| Formula | Space group | System | Functional | Hole deformation potential [eV] |
|---|---|---|---|---|
| Cu2Al2Te3Se | No. 5 | - | strained cells' levels (r2SCAN, without spin-orbit coupling) | 1.2 |
| CdBeTe2 (cadmium beryllium telluride) | No. 122 | - | strained cells' levels (r2SCAN, without spin-orbit coupling) | 1.4 |
| Zn2Sn2SbP3 | No. 5 | - | strained cells' levels (r2SCAN, without spin-orbit coupling) | 1.7 |
| CdZnTe2 (cadmium zinc telluride) | No. 122 | - | strained cells' levels (r2SCAN, without spin-orbit coupling) | 2.1 |
| Ba9Nb2O(CN2)N8 | P-1 | - | strained cells' levels (r2SCAN, without spin-orbit coupling) | 1.8 |
| TlBSe3 | No. 9 | - | strained cells' levels (r2SCAN, without spin-orbit coupling) | 0.8 |
| Ga4Se3S | No. 186 | - | strained cells' levels (r2SCAN, without spin-orbit coupling) | 3.2 |
| AsSe2 | No. 4 | temperature: 600, bands: hse06, carriers: holes, doping: 19 | strained cells' levels (r2SCAN, without spin-orbit coupling) | 1.9 |
| CdIn2Se4 (cadmium indium selenide) | No. 121 | - | strained cells' levels (r2SCAN, without spin-orbit coupling) | 1.9 |
| Sr3Ge2P4 | No. 14 | - | strained cells' levels (r2SCAN, without spin-orbit coupling) | 1.5 |
| olivine-type CaMgGeO4 | - | - | strained cells' levels (r2SCAN, without spin-orbit coupling) | 1.7 |
| LiGe3SbTe5 | No. 160 | temperature: 600, bands: hse06, carriers: holes, doping: 19 | strained cells' levels (r2SCAN, without spin-orbit coupling) | 4.0 |